Simulation summary

AgCoPd₂As₂ [P-4m2]; DFT-HSE06; DOS within ~0.2 eV of EF 0.433 states/eV per atom; spin polarization near the Fermi level -14.55 %; maximum atom-resolved spin moment 2.385 μB
ScZnRhO₄ [Imma]; MACE-MPA-0 (machine-learned potential) (remark: without LO-TO splitting); ω_max(Γ) 582 cm⁻¹
L12 PtNi₃ [Pm-3m], +1% (001) biaxial strain; DFT-r2SCAN; volume 12 A^3/atom
Ta₃TiMo₂ [P4/mmm]; MACE-MPA-0 (machine-learned potential); Hill-averaged shear modulus GH 60.40 GPa; Young's modulus (Voigt–Reuss–Hill average) 164.6 GPa; elastic tensor component C11 351.9 GPa; elastic tensor component C12 139.5 GPa; elastic tensor component C13 137.2 GPa; elastic tensor component C33 281.4 GPa
Nb₂MoO₈ [P1], +2.4% (001) biaxial strain, out-of-plane dimension fixed; DFT-PBEsol (remark: without LO-TO splitting); ω_max(Γ) 909 cm⁻¹
Cs₃La₃S₃Te₂Se [Cm]; r²SCAN+SOC; ΔEf -2.0 eV/atom
NaAg₂YCl₆ [R-3]; DFT-r2SCAN; low-frequency dielectric constant 8
ZnInGaSe₂STe [P1]; DFT-HSE06; calculated E_gap 2.1 eV
CaZnAg₄ [F-43m]; DFT-PBEsol; ΔEf -0.1 eV/atom
MgRuNi₂C [P4/mmm]; DFT-HSE06 (remark: doubtful: it includes the strain energy of another functional's geometry); ΔEf -0.2 eV/atom
NbOsRh2 [C2/m]; optPBE-vdW; DOS within ~0.4 eV of EF 0.756 states/eV per atom
Nb4Mo [P-1]; HSE12s; DOS within ~0.4 eV of EF 0.941 states/eV per atom